r2SCAN+U gives trigonal Na2U(PO4)2 in P-3 a mean net atomic charge of Na from Bader analysis of 0.91 e, a mean net atomic charge of U from Bader analysis of 2.78 e, a mean net atomic charge of P from Bader analysis of 3.87 e and a mean net atomic charge of O from Bader analysis of -1.54 e.